Computed values

r2SCAN+U gives monoclinic Rb₂TlMo₃F₁₂ in No. 12 a N_V (300 K) of 3.9e+20 cm⁻³, an energy separation to the next valence band of the same spin of 0.15 eV and an energy separation between the spin-up and spin-down valence-band maxima of 0.21 eV.
r2SCAN+U predicts that monoclinic MgV₃O(PO₄)₃ in No. 4 has a N_V (300 K) of 4e+20 cm⁻³, an energy separation to the next valence band of the same spin of 0.00 eV and an energy separation between the spin-up and spin-down valence-band maxima of 1.94 eV.
r2SCAN+U predicts that trigonal CsFePdF₆ in No. 149 has a N_V (300 K) of 8.5e+20 cm⁻³, an energy separation to the next valence band of the same spin of 0.00 eV and an energy separation between the spin-up and spin-down valence-band maxima of 0.26 eV.
DFT (r2SCAN) predicts that tetragonal GdScV₂O₈ in No. 119 has a N_V (300 K) of 3.6e+20 cm⁻³, an energy separation to the next valence band of the same spin of 0.01 eV and an energy separation between the spin-up and spin-down valence-band maxima of 0.01 eV.
r2SCAN+U predicts that rhombohedral Ba₄NiRe₂O₁₂ in No. 166 has a N_V (300 K) of 5.6e+20 cm⁻³, an energy separation to the next valence band of the same spin of 0.00 eV and an energy separation between the spin-up and spin-down valence-band maxima of 0.02 eV.
DFT (r2SCAN) gives trigonal BaYOsO₆ in No. 149 a N_V (300 K) of 6.4e+20 cm⁻³, an energy separation to the next valence band of the same spin of 1.68 eV and an energy separation between the spin-up and spin-down valence-band maxima of 1.42 eV.
r2SCAN+rVV10 gives trigonal CsNaNbCl₆ in No. 163 a N_V (300 K) of 2.2e+20 cm⁻³, an energy separation to the next valence band of the same spin of 0.00 eV and an energy separation between the spin-up and spin-down valence-band maxima of 2.58 eV.
r2SCAN+rVV10 gives U2H2Br3Cl in P3m1 a N_V (300 K) of 1e+21 cm⁻³, an energy separation to the next valence band of the same spin of 0.00 eV and an energy separation between the spin-up and spin-down valence-band maxima of 0.00 eV.